## Y3NbN4 (space group Cmmm)
DFT (r2SCAN) results
G-modulus: 147 GPa
modulus of elasticity in tension: 355 GPa

## Sr3RhSn3 (space group C2/m)
DFT (r2SCAN) results
G-modulus: 22 GPa
modulus of elasticity in tension: 57 GPa

## Y2Ni3Si6 (space group P-3m1)
DFT (r2SCAN) results
G-modulus: 74 GPa
modulus of elasticity in tension: 187 GPa

## LuBi2InS6 (space group Pmn21)
r2SCAN+rVV10 results
G-modulus: 20 GPa
modulus of elasticity in tension: 52 GPa